LiYBr4 (P2/m); r²SCAN + SOC; magnitude of the valence-band spin splitting: 0.00 meV; spin-splitting parameter α of the valence band: 0.00 eV Å; magnitude of the conduction-band spin splitting: 0.00 meV; SOC-induced spin-splitting parameter α (conduction band): 0.00 eV Å
Li3Bi2ScS6 (C2/m, No. 12); r²SCAN + SOC; magnitude of the valence-band spin splitting: 0.00 meV; spin-splitting parameter α of the valence band: 0.00 eV Å; magnitude of the conduction-band spin splitting: 0.00 meV; SOC-induced spin-splitting parameter α (conduction band): 0.00 eV Å
K2C3O3N3H (Cmcm, No. 63); r²SCAN + SOC; magnitude of the valence-band spin splitting: 0.00 meV; spin-splitting parameter α of the valence band: 0.00 eV Å; magnitude of the conduction-band spin splitting: 0.00 meV; SOC-induced spin-splitting parameter α (conduction band): 0.00 eV Å
Sr2BiAuO6 (C2/m, No. 12); r²SCAN + SOC; magnitude of the valence-band spin splitting: 0.00 meV; spin-splitting parameter α of the valence band: 0.00 eV Å; magnitude of the conduction-band spin splitting: 0.00 meV; SOC-induced spin-splitting parameter α (conduction band): 0.00 eV Å
K3Si(NO3)F6 (P6_3/mmc, No. 194); r²SCAN + SOC; magnitude of the valence-band spin splitting: 0.00 meV; spin-splitting parameter α of the valence band: 0.00 eV Å; magnitude of the conduction-band spin splitting: 0.00 meV; SOC-induced spin-splitting parameter α (conduction band): 0.00 eV Å
KPbVO4 (Pnma, No. 62); r²SCAN + SOC; magnitude of the valence-band spin splitting: 0.00 meV; spin-splitting parameter α of the valence band: 0.00 eV Å; magnitude of the conduction-band spin splitting: 0.00 meV; SOC-induced spin-splitting parameter α (conduction band): 0.00 eV Å
CaAsO2I (P21/m); r²SCAN + SOC; magnitude of the valence-band spin splitting: 0.00 meV; spin-splitting parameter α of the valence band: 0.00 eV Å; magnitude of the conduction-band spin splitting: 0.00 meV; SOC-induced spin-splitting parameter α (conduction band): 0.00 eV Å
Rb2HgZrCl6 (R-3, No. 148); r²SCAN + SOC; magnitude of the valence-band spin splitting: 0.00 meV; spin-splitting parameter α of the valence band: 0.00 eV Å; magnitude of the conduction-band spin splitting: 0.00 meV; SOC-induced spin-splitting parameter α (conduction band): 0.00 eV Å
C4H4ClN3 (Cmce, No. 64); r²SCAN + SOC; magnitude of the valence-band spin splitting: 0.00 meV; spin-splitting parameter α of the valence band: 0.00 eV Å; magnitude of the conduction-band spin splitting: 0.00 meV; SOC-induced spin-splitting parameter α (conduction band): 0.00 eV Å
Ag3SnF7 (Cm); r²SCAN + SOC; magnitude of the valence-band spin splitting: 61 meV; magnitude of the conduction-band spin splitting: 0.00 meV
Sr2Ca2P2O (I4/mmm, No. 139); r²SCAN + SOC; magnitude of the valence-band spin splitting: 0.00 meV; spin-splitting parameter α of the valence band: 0.00 eV Å; magnitude of the conduction-band spin splitting: 0.00 meV; SOC-induced spin-splitting parameter α (conduction band): 0.00 eV Å
NaSr2NpO6 (P21/c); r²SCAN + SOC; magnitude of the valence-band spin splitting: 0.00 meV; spin-splitting parameter α of the valence band: 0.00 eV Å; magnitude of the conduction-band spin splitting: 0.00 meV; SOC-induced spin-splitting parameter α (conduction band): 0.00 eV Å
La2CrN4 (Pnma, No. 62); r²SCAN + SOC; magnitude of the valence-band spin splitting: 0.00 meV; spin-splitting parameter α of the valence band: 0.00 eV Å; magnitude of the conduction-band spin splitting: 0.00 meV; SOC-induced spin-splitting parameter α (conduction band): 0.00 eV Å
C14H8S4 (P-1, No. 2); r²SCAN + SOC; magnitude of the valence-band spin splitting: 0.00 meV; spin-splitting parameter α of the valence band: 0.00 eV Å; magnitude of the conduction-band spin splitting: 0.00 meV; SOC-induced spin-splitting parameter α (conduction band): 0.00 eV Å
Si2(CN2)N2 (Aea2, No. 41); r²SCAN + SOC; magnitude of the valence-band spin splitting: 7 meV; magnitude of the conduction-band spin splitting: 5 meV
NaTl2NbSe4 (I-4, No. 82); r²SCAN + SOC; magnitude of the valence-band spin splitting: 19 meV; spin-splitting parameter α of the valence band: 0.21 eV Å; magnitude of the conduction-band spin splitting: 100 meV
RaSrPo2 (R-3m); r²SCAN + SOC; magnitude of the valence-band spin splitting: 0.00 meV; spin-splitting parameter α of the valence band: 0.00 eV Å; magnitude of the conduction-band spin splitting: 0.00 meV; SOC-induced spin-splitting parameter α (conduction band): 0.00 eV Å
FrPaF6 (R-3, No. 148); r²SCAN + SOC; magnitude of the valence-band spin splitting: 0.00 meV; spin-splitting parameter α of the valence band: 0.00 eV Å; magnitude of the conduction-band spin splitting: 0.00 meV; SOC-induced spin-splitting parameter α (conduction band): 0.00 eV Å
SrAg2GeSe2S2 (C2, No. 5); r²SCAN + SOC; magnitude of the valence-band spin splitting: 0.00 meV; spin-splitting parameter α of the valence band: 0.06 eV Å; magnitude of the conduction-band spin splitting: 0.00 meV
C21H13ClO (P-1, No. 2); r²SCAN + SOC; magnitude of the valence-band spin splitting: 0.00 meV; spin-splitting parameter α of the valence band: 0.00 eV Å; magnitude of the conduction-band spin splitting: 0.00 meV; SOC-induced spin-splitting parameter α (conduction band): 0.00 eV Å
Na4Zr2Ge3O12 (R-3c); r²SCAN + SOC; magnitude of the valence-band spin splitting: 0.00 meV; spin-splitting parameter α of the valence band: 0.00 eV Å; magnitude of the conduction-band spin splitting: 0.00 meV; SOC-induced spin-splitting parameter α (conduction band): 0.00 eV Å
La2AgP2O (C2/m); r²SCAN + SOC; magnitude of the valence-band spin splitting: 0.00 meV; spin-splitting parameter α of the valence band: 0.00 eV Å; magnitude of the conduction-band spin splitting: 0.00 meV; SOC-induced spin-splitting parameter α (conduction band): 0.00 eV Å
NaLiTiN2 (C2/m, No. 12); r²SCAN + SOC; magnitude of the valence-band spin splitting: 0.00 meV; spin-splitting parameter α of the valence band: 0.00 eV Å; magnitude of the conduction-band spin splitting: 0.00 meV; SOC-induced spin-splitting parameter α (conduction band): 0.00 eV Å
KOH·H2O (P2_1/c, No. 14); r²SCAN + SOC; magnitude of the valence-band spin splitting: 0.00 meV; spin-splitting parameter α of the valence band: 0.00 eV Å; magnitude of the conduction-band spin splitting: 0.00 meV; SOC-induced spin-splitting parameter α (conduction band): 0.00 eV Å